Simulation summary

## Hg₂OsCl₈ (No. 12)
r2SCAN+rVV10 results
electrons per atom (filled shells, Hg 5d): 9.9
band centre from the valence band top (filled shells, Hg 5d): -5.91 eV
electrons per atom (filled shells, Os 5d): 6.0
band centre from the valence band top (filled shells, Os 5d): -2.94 eV
electrons per atom (filled shells, Cl 3p): 5.4
band centre from the valence band top (filled shells, Cl 3p): -2.59 eV